1. initially bare Al(110), then modified (added F: 13.3 per nm²), recoil ejection of F from the surface, kick along the outward normal to the F atom, which has 1 F-Al bond to the surface and is outermost, 0.90 nm² cell at 0 K: DFT-r2SCAN length of the F-Al bond anchoring it to the surface prior to recoil 1.64 Å, QTAIM charge of the kicked F atom prior to the kick -0.83 e, pre-recoil average Bader net charge of the aluminum atoms bonded to it 2.54 e